r²SCAN+rVV10 predicts that one adsorbed S atom on an Ta(100) substrate has a distance to the nearest Ta atom (at the easiest hop's saddle) of 2.41 Å, a height above the clean surface's outermost atom (at the easiest hop's saddle) of 2.01 Å, a Bader charge (at the easiest hop's saddle) of -1.07 e and a magnitude of its Hirshfeld spin moment (at the easiest hop's saddle) of 0.00 μB.
DFT-r2SCAN gives an O atom (bonded to 2 In and 2 Ga; 2.53 Å from the defect) at an O vacancy holding one H (charge -1; as H on metal; the missing O was bonded to 2 In and 2 Ga; nearest metals Ga at 1.6 Å, Ga at 1.7 Å, In at 2.5 Å, In at 2.9 Å and In at 3.5 Å) in amorphous indium gallium zinc oxide with an atomic ratio of In:Ga:Zn = 3:2:1 (remark: not checked against measurements; a learned potential made the glass; metals trap two of the electrons, and in HSE06 such forms are almost never as stable as charge +1; includes a lasting rearrangement of the glass; without the cell's charged background, about 0.2 eV higher per unit of positive charge; with the core hole its sign may differ) an initial-state O 1s binding-energy shift (relative to its element's mean in the defect-free film) of 0.52 eV and an initial-state O 1s binding-energy shift (relative to the same atom without the defect) of 0.16 eV.
r²SCAN with HSE06 band edges predicts that the point defect La_Dy in Dy₂O₃ (dysprosium sesquioxide) (space group Ia3̄, cubic) (substitutional 8a site bonded to 6 O, mean bond length at the site 2.28 Å, chemical-potential limit that minimises the formation energy, μ_La − μ_La(elemental) = -7.53 eV, μ_Dy − μ_Dy(elemental) = -7.83 eV) (remark: the guest's 4f shell is frozen; not checked against measurements) has a formation energy with Fermi level at valence band top (charge 0) of 0.21 eV and a formation energy with Fermi level in mid gap of 0.21 eV.
optB86b-vdW gives a bilayer of H-MoSTe (S-Mo-Te from the bottom) on H-MoSTe (Te-Mo-S from the bottom) in AbA AbA stacking (stacking sequence read from the bottom up, capital letters denote anions) (remark: not checked against measurements; sensitive to the choice of valence shells) an energy relative to AbA BcB stacking of 86.39 meV per unit cell and an interlayer spacing between the facing atomic planes of 3.592 Å.
DFT-PBEsol gives non-polar orthorhombic (Pbcn) HfO2 with Sc on 6.25% of the cation sites and compensating vacancies on 1.56% of the O sites (clamped to the polar phase's (001) plane at -1% biaxial strain, in its own lowest orientation, one quasi-random Hf30Sc2O63 cell) (remark: not checked against measurements) a shortest edge of the pseudocubic cell of 4.967 Å, a middle edge of the pseudocubic cell of 5.169 Å and a longest edge of the pseudocubic cell of 5.640 Å.
optB88-vdW on rev-vdW-DF2 geometries gives an ordered monolayer of the alcohol C10H5F17O (R-OH → RO* + H*, R = 1H,1H,2H,2H-perfluorodecyl, H* on a surface anion) on (001) face of bare monoclinic HfO₂ (areal density 2.53 nm⁻², 2-molecule supercell) (remark: this kind of calculation missed its lab check; such changes were mostly too negative; the surface may rebuild to a lower form) a change in work function on coating (the step in the vacuum level, with no band bending) of -0.85 eV.
PBEsol (partly with r²SCAN force constants) + T-matrix and Boltzmann transport predicts that the point defect Sn_Sb in zinc-blende gallium(III) antimonide (1E20 defects/cc, defect charge -1, free-carrier scattering off) (remark: the same calculation in r2SCAN missed its lab check on dopants that give free carriers; the defect's scattering is probably a little low; the host's gap nearly or wholly closes in this functional) has a lattice thermal conductivity at 200 K of 40.6 W/(m K), a lattice thermal conductivity at 400 K of 18.6 W/(m K) and a lattice thermal conductivity at 600 K of 11.2 W/(m K).
DFT-r2SCAN gives Mn diffusion along the Σ13 (431)[-111] symmetric tilt grain boundary in fcc Cu (remark: this method missed its lab check) a migration barrier of the pair of substitutional Mn and a vacancy on Cu sites (along [-111]) of 1.39 eV and a migration barrier of the pair of substitutional Mn and a vacancy on Cu sites (along [2-57]) of 1.49 eV.
r²SCAN-D4//ωB97X-D3(BJ) gives the gas-phase dissociative ionization e⁻ + YCl3(PMe3) → YCl3 + PMe3⁺ + 2 e⁻ (remark: not checked against measurements) a thermochemical threshold energy at 0 K of 9.00 eV.
ωB97X-D3(BJ) predicts that the gas-phase protolysis Hf(N(CH3)2)3Cp + N2H4 → Hf(N(CH3)2)3(NH2NH) + CpH has a Hf-N distance (new bond in the first product) of 2.06 Å, a Hf-N Mayer bond order (new bond in the first product) of 1.20, a Hirshfeld charge on the Hf in the first product of 0.68 e, a H-C distance (new bond in the second product) of 1.11 Å and a H-C Mayer bond order (new bond in the second product) of 0.92.
HSE06 (relaxed in HSE06) gives substitutional Cl at the O site in a-InGaZnO with In:Ga:Zn = 2:1:1 (site-averaged) (remark: a learned potential made the glass; not checked against measurements; a lower hop is often missed; one hop doesn't show how mobile it is) a lowest single-hop barrier (charge +1, Cl moves to another place) of 1.74 eV.
r²SCAN+rVV10 gives the band of the antisymmetric N-H stretch of weakly hydrogen-bonded NH2 bonded to Si (one mode per cell) at the reacting site after the step Ru(chd)(CO)3 → Ru(chd)(CO)2* + CO (chd = 1,3-cyclohexadiene) on β-Si₃N₄(0001) with surface densities of 6.0 nm⁻² for NH₂ and 6.0 nm⁻² for NH (1.5 nm² surface cell) (remark: such values missed their lab check in r2SCAN+rVV10; the product may have lower forms) a harmonic wavenumber of 3620 cm-1 and a harmonic wavenumber with D in place of H of 2669 cm-1.